Calculated properties

When Ga2Ca3O6 [I4/mmm] (at 6 GPa) is calculated with MN12-SX, the computed Eg (direct) is 4.452 eV.
We ran HSE06 on BiIn2SbS6 [Pmn21] (+1.5% biaxial strain in the (100) plane) and found that its computed Eg (direct) is 2.463 eV, its strain-induced change in total energy is 1.468 meV atom⁻¹ and its mean in-plane stress σ∥ (positive = tensile) is 0.602 GPa.
When Na2Ti2O5 [C2/m] is calculated with PBE0, the computed Eg (direct) is 5.660 eV.
When KRhTe2 [P-3m1] is calculated with HSE06, the computed Eg (direct) is 1.503 eV.
We ran HSE06 on GaAl3N2P2 [P3m1] (+4.5% biaxial strain in the (0001) plane) and found that its computed Eg (direct) is 0.452 eV, its strain-induced change in total energy is 38.78 meV atom⁻¹ and its mean in-plane stress σ∥ (positive = tensile) is 8.344 GPa.
We ran HSE06 on aluminium niobate (AlNbO4) [P2/c] (+2% biaxial strain in the (100) plane, other dimensions held) and found that its computed Eg (direct) is 4.782 eV.
We ran HSE06 on IrVHf2O8 [Cmm2] and found that its computed Eg (direct) is 1.187 eV.
We ran HSEsol on Ga5InAs6 [P-4m2] and found that its computed Eg (direct) is 0.981 eV.
In the lab, ZnGeP2 (chalcopyrite, I-42d) shows a smallest direct gap of 2.37 eV (298 K). When ZGP (ZnGeP2) [P-4m2] is calculated with rMGGAC, the computed Eg (direct) is 1.165 eV.
When MgAgAs-type PtTiGe is calculated with DSH, the computed Eg (direct) is 2.450 eV.
When KNaZnTe2 [I-4m2] is calculated with r²SCAN, the computed Eg (direct) is 1.590 eV.
We ran HSE06 on Zr2HfGeO8 [C2/m] and found that its computed Eg (direct) is 3.866 eV.